ωB97X-D3(BJ) run on addition reaction MoO₂I₂ + NH₃ → MoO(NH₂)(OH)I₂ in the gas phase finished: Mo Hirshfeld charge (first reactant) = 0.75 e, d(H–N) of the reacting bond in the second reactant = 1.01 Å, Mayer bond order of the reacting H-N bond in the second reactant = 1.00
ωB97X-D3(BJ) run on addition reaction MoO₂F₂ + H₂ → MoH(O)(OH)F₂ in the gas phase finished: Mo Hirshfeld charge (first reactant) = 1.10 e, length of the H-H bond of the second reactant that undergoes reaction = 0.76 Å, Mayer bond order of the reacting H–H bond in the second reactant = 1.00
ωB97X-D3(BJ) run on the gas-phase addition MoO2Cl2 + Si2H6 → Mo(SiH3O)2Cl2 finished: Mo Hirshfeld charge (first reactant) = 0.89 e, length of the Si-Si bond of the second reactant that undergoes reaction = 2.33 Å, Mayer bond order of the reacting Si–Si bond in the second reactant = 0.95, second reactant's Hirshfeld charge on the reaction-site silicon atom = 0.2 e
ωB97X-D3(BJ) run on gas-phase oxidative addition MoCp2 + CH3OH → MoH(CH3O)Cp2 finished: Mo Hirshfeld charge (first reactant) = 0.36 e, d(O–H) of the reacting bond in the second reactant = 0.96 Å, Mayer bond order of the reacting O-H bond in the second reactant = 0.98, oxygen partial charge in reactant 2 (Hirshfeld scheme) = -0.26 e
ωB97X-D3(BJ) run on the gas-phase addition MoOCl4 + HCl → Mo(OH)Cl5 finished: Mo Hirshfeld charge (first reactant) = 0.82 e, d(H–Cl) of the reacting bond in the second reactant = 1.28 Å, Mayer bond order of the reacting H-Cl bond in the second reactant = 0.99
ωB97X-D3(BJ) run on gas-phase reaction MoCp2 + Si(NH2)4 → MoH(NHSi(NH2)3)Cp2, second reactant: a molecular model of an amino group; surface modeled: silicon nitride finished: Mo Hirshfeld charge (first reactant) = 0.36 e, d(H–N) of the reacting bond in the second reactant = 1.01 Å, Mayer bond order of the reacting H-N bond in the second reactant = 0.95
ωB97X-D3(BJ) run on the gas-phase addition MoO2Br2 + N2H4 → MoO(NH2NH)(OH)Br2 finished: Mo Hirshfeld charge (first reactant) = 0.83 e, d(H–N) of the reacting bond in the second reactant = 1.02 Å, Mayer bond order of the reacting H-N bond in the second reactant = 0.99
ωB97X-D3(BJ) run on addition reaction MoO₂Cl₂ + CH₄ → Mo(CH₃O)(OH)Cl₂ in the gas phase finished: Mo Hirshfeld charge (first reactant) = 0.89 e, d(H–C) of the reacting bond in the second reactant = 1.10 Å, Mayer bond order of the reacting H-C bond in the second reactant = 1.00
ωB97X-D3(BJ) run on gas-phase reaction MoO2Br2 + SiH(OSiH3)3 → Mo(OSi(OSiH3)3)(OH)Br2, second reactant: a molecular model of a hydride; surface modeled: silica finished: Mo Hirshfeld charge (first reactant) = 0.83 e, d(H–Si) of the reacting bond in the second reactant = 1.47 Å, Mayer bond order of the reacting H-Si bond in the second reactant = 0.97
ωB97X-D3(BJ) run on gas-phase reaction Mo(CO)5 + Si(OH)(CH3)(OSiH3)2 → MoH(OSi(CH3)(OSiH3)2)(CO)5, second reactant: a molecular model of a silanol beside a methyl; surface modeled: a low-k organosilicate finished: Mo Hirshfeld charge (first reactant) = 0.27 e, d(H–O) of the reacting bond in the second reactant = 0.96 Å, Mayer bond order of the reacting H-O bond in the second reactant = 0.93
ωB97X-D3(BJ) run on the gas-phase oxidative addition Mo(CO)5 + SiH2Cl2 → MoH(SiHCl2)(CO)5 finished: Mo Hirshfeld charge (first reactant) = 0.27 e, d(Si–H) of the reacting bond in the second reactant = 1.47 Å, Mayer bond order of the reacting Si-H bond in the second reactant = 0.94, silicon partial charge in reactant 2 (Hirshfeld scheme) = 0.35 e
ωB97X-D3(BJ) run on the gas-phase addition MoO2I2 + SiH4 → MoH(O)(SiH3O)I2 finished: Mo Hirshfeld charge (first reactant) = 0.75 e, d(Si–H) of the reacting bond in the second reactant = 1.48 Å, Mayer bond order of the reacting Si-H bond in the second reactant = 0.96, silicon partial charge in reactant 2 (Hirshfeld scheme) = 0.29 e
ωB97X-D3(BJ) run on gas-phase reaction Mo(CO)5 + C6H5OH → MoH(OC6H5)(CO)5, second reactant: a molecular model of a phenolic hydroxyl; surface modeled: an oxidised carbon mask, or a resist finished: Mo Hirshfeld charge (first reactant) = 0.27 e, d(H–O) of the reacting bond in the second reactant = 0.96 Å, Mayer bond order of the reacting H-O bond in the second reactant = 0.96
ωB97X-D3(BJ) run on addition reaction MoO₂Cl₂ + H₂O → MoO(OH)₂Cl₂ in the gas phase finished: Mo Hirshfeld charge (first reactant) = 0.89 e, d(H–O) of the reacting bond in the second reactant = 0.96 Å, Mayer bond order of the reacting H-O bond in the second reactant = 1.00
ωB97X-D3(BJ) run on the gas-phase reaction MoO2Br2 + SiH(OSiH3)3 → MoH(O)(OSi(OSiH3)3)Br2, second reactant: a molecular model of a hydride; surface modeled: silica finished: Mo Hirshfeld charge (first reactant) = 0.83 e, d(Si–H) of the reacting bond in the second reactant = 1.47 Å, Mayer bond order of the reacting Si-H bond in the second reactant = 0.97, second reactant's Hirshfeld charge on the reaction-site silicon atom = 0.56 e
ωB97X-D3(BJ) run on gas-phase reaction Mo(CO)5 + Si(OH)(NH2)3 → MoH(OSi(NH2)3)(CO)5, second reactant: a molecular model of a silanol on nitride; surface modeled: silicon nitride finished: Mo Hirshfeld charge (first reactant) = 0.27 e, d(H–O) of the reacting bond in the second reactant = 0.96 Å, Mayer bond order of the reacting H-O bond in the second reactant = 0.94
ωB97X-D3(BJ) run on gas-phase reaction Mo(CO)5 + HOSiH2OSiH2OH → MoH(OSiH2OSiH2OH)(CO)5, second reactant: a molecular model of a pair of neighbouring silanols; surface modeled: silica finished: Mo Hirshfeld charge (first reactant) = 0.27 e, d(H–O) of the reacting bond in the second reactant = 0.97 Å, Mayer bond order of the reacting H-O bond in the second reactant = 0.93
ωB97X-D3(BJ) run on gas-phase reaction MoO2Br2 + Si(OH)(NH2)3 → MoO(OSi(NH2)3)(OH)Br2, second reactant: a molecular model of a silanol on nitride; surface modeled: silicon nitride finished: Mo Hirshfeld charge (first reactant) = 0.83 e, d(H–O) of the reacting bond in the second reactant = 0.96 Å, Mayer bond order of the reacting H-O bond in the second reactant = 0.94
ωB97X-D3(BJ) run on gas-phase reaction MoOCl4 + C6H5OH → Mo(OC6H5)(OH)Cl4, second reactant: a molecular model of a phenolic hydroxyl; surface modeled: an oxidised carbon mask, or a resist finished: Mo Hirshfeld charge (first reactant) = 0.82 e, d(H–O) of the reacting bond in the second reactant = 0.96 Å, Mayer bond order of the reacting H-O bond in the second reactant = 0.96
ωB97X-D3(BJ) run on gas-phase reaction MoCp2 + HOSiH2OSiH2OH → MoH(OSiH2OSiH2OH)Cp2, second reactant: a molecular model of a pair of neighbouring silanols; surface modeled: silica finished: Mo Hirshfeld charge (first reactant) = 0.36 e, d(H–O) of the reacting bond in the second reactant = 0.97 Å, Mayer bond order of the reacting H-O bond in the second reactant = 0.93
ωB97X-D3(BJ) run on gas-phase reaction MoO2Br2 + Si(OH)(OSiH3)3 → MoO(OSi(OSiH3)3)(OH)Br2, second reactant: a molecular model of a lone silanol; surface modeled: silica finished: Mo Hirshfeld charge (first reactant) = 0.83 e, d(H–O) of the reacting bond in the second reactant = 0.96 Å, Mayer bond order of the reacting H-O bond in the second reactant = 0.93
ωB97X-D3(BJ) run on oxidative addition MoCl₄(g) + CH₃OH(g) → MoH(CH₃O)Cl₄(g) finished: Mo Hirshfeld charge (first reactant) = 0.61 e, d(O–H) of the reacting bond in the second reactant = 0.96 Å, Mayer bond order of the reacting O-H bond in the second reactant = 0.98, oxygen partial charge in reactant 2 (Hirshfeld scheme) = -0.26 e
ωB97X-D3(BJ) run on addition reaction MoO₂Br₂ + HCl → MoO(OH)Br₂Cl in the gas phase finished: Mo Hirshfeld charge (first reactant) = 0.83 e, d(H–Cl) of the reacting bond in the second reactant = 1.28 Å, Mayer bond order of the reacting H-Cl bond in the second reactant = 0.99
ωB97X-D3(BJ) run on the gas-phase reaction Mo(MeCp)(CO)(NO) + B(OH)(OSiH3)2 → MoH(OB(OSiH3)2)(MeCp)(CO)(NO), second reactant: a molecular model of boron's hydroxyl; surface modeled: silica finished: Mo Hirshfeld charge (first reactant) = 0.43 e, d(H–O) of the reacting bond in the second reactant = 0.96 Å, Mayer bond order of the reacting H-O bond in the second reactant = 0.91
ωB97X-D3(BJ) run on gas-phase reaction MoOCl4 + Si(OOH)(OSiH3)3 → Mo(OOSi(OSiH3)3)(OH)Cl4, second reactant: a molecular model of a hydroperoxide; surface modeled: silica finished: Mo Hirshfeld charge (first reactant) = 0.82 e, d(H–O) of the reacting bond in the second reactant = 0.97 Å, Mayer bond order of the reacting H-O bond in the second reactant = 0.96
ωB97X-D3(BJ) run on gas-phase reaction MoO2Br2 + SiH3NHSiH3 → MoO(N(SiH3)2)(OH)Br2, second reactant: a molecular model of an imide bridge; surface modeled: silicon nitride finished: Mo Hirshfeld charge (first reactant) = 0.83 e, d(H–N) of the reacting bond in the second reactant = 1.01 Å, Mayer bond order of the reacting H-N bond in the second reactant = 0.91
ωB97X-D3(BJ) run on the gas-phase addition MoOF4 + SiH4 → Mo(SiH3)(OH)F4 finished: Mo Hirshfeld charge (first reactant) = 1.13 e, d(H–Si) of the reacting bond in the second reactant = 1.48 Å, Mayer bond order of the reacting H-Si bond in the second reactant = 0.96